Computed values

At the DFT-PBEsol level, the (100) surface of HInO2 (Pmn21) (9.9 Å film) shows an electron affinity of 4.89 eV. At the PW91 level, a tetragonal MoGeSi(100) slab (I4mm) (11.4 Å thick film) shows a near-Fermi-level density of states (DOS, window half-width ≈ 0.2 eV) of 0.593 states/eV per atom. At the DFT-r2SCAN level, a rock salt niobium carbide(110) slab (9.4 Å thick film) shows an electron work function of 3.72 eV. Measurements on NbC (Fm-3m) find a work function of 3.8 eV. According to DFT-PBEsol, Ni substituting for Ga (site 3 of 3) in InGa5N6 (R3) (1 in 10) has a substitution energy E_sub of 3.37 eV. At the DFT-PBE level, Al substituting for Si (6-fold site) in Ge3Si3N8 (Imm2) (1 in 6) shows a substitution energy E_sub of 0.93 eV. At the DFT-PBE level, a rhombohedral Al₂NP(112̄0) slab (R3m) (3.5 Å thick film) shows an electron affinity of 3.25 eV. According to DFT-PBE, a rock salt scandium antimonide(001) slab (8.8 Å thick film) has a γ_surf of 0.54 J/m2. At the DFT-PBE level, rhombohedral AlGaMgO₄ (R3m) shows an a-axis lattice constant of 3.174 Å and a cell parameter along the c axis of 25.60 Å. According to PET-OMat-S (machine-learned potential), a neutral oxygen monovacancy (VO) (6-fold site) in hexagonal lanthanum oxide (P3̄m1) (+1.5% biaxial (0001) strain, 30-atom supercell, La-rich conditions) has a formation energy of 0.57 eV. According to DFT-PBEsol, a tetragonal TaRuNiAl(110) slab (P4mm) (4.3 Å thick film) (remark: doubtful: it includes the strain energy of another functional's geometry) has a γ_surf of 2.09 J/m2. According to vdW-DF-cx, a neutral cesium monovacancy (VCs) in orthorhombic CsNbWO₆ (Imma) (36-atom supercell, elemental reference states) (remark: doubtful: it includes the strain energy of another functional's geometry) has a formation energy of 6.42 eV. According to MACE-MPA-0 (machine-learned potential), a neutral O interstitial in Sc5InAlN7 (Cm) (28-atom cell, from the pure elements) has a formation energy of 0.43 eV. At the DFT-PBE level, a β-gallium oxide(100) slab (C2/m) (18.2 Å thick film) shows an ionization potential of 7.03 eV. According to DFT-PBEsol, a (0001) film of W2Mo5 (about 13 Å thick ({111} on the underlying cubic axes)) has an electron work function of 4.07 eV. At the DFT-PBEsol level, a tetragonal CoAgAl₂(110) slab (P4/mmm) (8.1 Å thick film) shows a near-Fermi-level density of states (DOS, window half-width ≈ 0.2 eV) of 0.499 states/eV per atom. At the revPBE+D3(BJ) level, rhombohedral InAl₃O₆ (R3) shows a computed largest spacing between adjacent energy levels near the Fermi level of 3.837 eV and a computed ε(lowest unoccupied) − ε(highest occupied) of 3.837 eV. According to r²SCAN+rVV10, gallium replacing silicon (GaSi) in tetragonal magnesium orthosilicate (Mg₂SiO₄) (I4₁/amd) (substituted fraction x = 1/4) has a computed largest spacing between adjacent energy levels near the Fermi level of 5.140 eV and a computed ε(lowest unoccupied) − ε(highest occupied) of 0.000 eV. In the lab, undoped Mg2SiO4 (forsterite, Pnma) shows a band gap of 7.8 eV. At the PBE+SOC level, a (11-20) film of Bi (about 9 Å thick, with Ge for the outermost Bi) shows a near-Fermi-level density of states (DOS, window half-width ≈ 0.2 eV) of 0.430 states/eV per atom. According to DFT (LDA), a (110) slab of cubic indium bismuthide (InBi) (F4̄3m) (11.8 Å thick film) (remark: doubtful: the gap is so narrow that the bands may be crossed or inverted) has a computed energy band gap of 0.07 eV. According to DFT-PBE, silicon (Si) has an a-axis lattice constant of 5.468 Å, a ρ of 2.282 g/cc, a ⟨dNN⟩ of 2.368 Å and a mean separation ⟨d⟩ between silicon and its 4 closest neighbors of 2.368 Å. Measurements on it find a = 5.43 Å (298 K) and a density of 2329 kg/m³ (diamond cubic, 298 K). According to DFT-PBEsol, a rhombohedral In₄NPAs₂(112̄0) slab (R3m) (6.1 Å thick film) has a γ_surf of 0.54 J/m2. At the PET-OMat-S (machine-learned potential) level, a neutral Cu interstitial in SiGe5N8 (Pm) (28-atom cell, from the pure elements) shows a formation energy of 2.09 eV. At the DFT-PBEsol level, a monoclinic Ni₂GeSi(100) slab (P2₁) (13.7 Å thick film) shows a near-Fermi-level density of states (DOS, window half-width ≈ 0.2 eV) of 0.407 states/eV per atom. According to r²SCAN+rVV10, a neutral Cl vacancy in HfNCl (Pmmn) (24-atom cell) has a computed largest spacing between adjacent energy levels near the Fermi level of 1.544 eV and a computed ε(lowest unoccupied) − ε(highest occupied) of 0.653 eV. Experiment gives undoped HfNCl (β, R-3m) a band gap of 3.5 eV (indirect, approximate).